First-principles data

- InAl$_{4}$As$_{4}$Sb (R3m, No. 160), at the lattice parameters of InAl$_{4}$P$_{4}$Sb: r²SCAN (remark: without LO-TO splitting) highest optical phonon frequency at Γ 417 cm⁻¹
- HgSb$_{2}$S$_{2}$Cl$_{2}$ (C2/m, No. 12): PET-OMat-S (machine-learned potential) (remark: doubtful: it relaxed to a cell whose proportions differ from the given one's by over 8%; without LO-TO splitting) highest optical phonon frequency at Γ 308 cm⁻¹
- In$_{7}$Zn$_{2}$ (P$\bar{3}$1m, No. 162), at the lattice parameters of In$_{7}$Pb$_{2}$: vdW-DF-C09 (remark: without LO-TO splitting) highest optical phonon frequency at Γ 95 cm⁻¹
- CdInBiTe (R3m, No. 160): r²SCAN (remark: without LO-TO splitting) highest optical phonon frequency at Γ 152 cm⁻¹
- Hg$_{4}$SSe$_{2}$Te (P$\bar{4}$m2, No. 115): PBEsol (remark: without LO-TO splitting) highest optical phonon frequency at Γ 222 cm⁻¹
- Heusler LuPd$_{2}$Sn: PBEsol (remark: without LO-TO splitting) highest optical phonon frequency at Γ 137 cm⁻¹
- Sc$_{2}$Ga$_{2}$AlN$_{5}$ (R3m, No. 160): r2SCAN+D3(BJ) (remark: without LO-TO splitting) highest optical phonon frequency at Γ 740 cm⁻¹
- thallous hexafluorophosphate (R$\bar{3}$m, No. 166): r²SCAN (remark: without LO-TO splitting) highest optical phonon frequency at Γ 797 cm⁻¹
- V$_{2}$CGe (C2/m, No. 12): SevenNet-0 (machine-learned potential) (remark: doubtful; without LO-TO splitting) highest optical phonon frequency at Γ 499 cm⁻¹
- Sr$_{2}$AsCl (R$\bar{3}$m, No. 166): PET-OMat-S (machine-learned potential) (remark: without LO-TO splitting) highest optical phonon frequency at Γ 159 cm⁻¹
- In$_{3}$Al$_{2}$As$_{4}$Sb (R3m, No. 160): PBEsol (remark: without LO-TO splitting) highest optical phonon frequency at Γ 350 cm⁻¹
- ZnSnBi2 (R3m): LDA (remark: without LO-TO splitting) highest optical phonon frequency at Γ 188 cm⁻¹